When TcPaPO (space group P4/nmm) is calculated with r2SCAN meta-GGA, the optical reflectivity R at 450 nm is 41 %, the optical reflectivity R at 550 nm is 49 %, the optical reflectivity R at 633 nm is 53 % and the optical reflectivity R at 650 nm is 54 %.
When Bi3PtBa2 (space group Fmmm) is calculated with r²SCAN+rVV10, the optical reflectivity R at 450 nm is 44 %, the optical reflectivity R at 550 nm is 47 %, the optical reflectivity R at 633 nm is 43 % and the optical reflectivity R at 650 nm is 41 %.